{"compound": "scandium trialuminide (Al3Sc)", "space_group": "Pm-3m", "system": "I at an interstitial site, most stable site, I takes a site of Al and pushes that atom out, I next to 10 Al and 4 Sc, host Al displaced off the lattice sites", "method": "r2SCAN", "minimum I-Al distance [angstrom]": 2.89, "minimum I-Sc distance [angstrom]": 2.94, "d(I–V_Al) with the vacancy at the nearest ideal Al site [angstrom]": 0.31}